DFT results

(0001)-oriented wurtzite-phase ZnO, surface-hydroxylated to 5.6 bridging OH groups/nm², O atom (in C2H7O3Sn; bonded to H and Sn) of the adsorbed product of the step O-Sn(OMe)3* + H2O → O-Sn(OH)(OMe)2* + MeOH (earlier: Sn(OMe)4 monomer binds at O-H and loses OMe as MeOH), coverage 0.92 × 10¹⁴ cm⁻² / r2SCAN ΔSCF on r2SCAN+rVV10 geometries (remark: its lab check passed, but had no case like this; the slab has an unscreened polarization field; the product may have lower forms) / ΔBE_final(O 1s) vs. substrate peak: 1.46 eV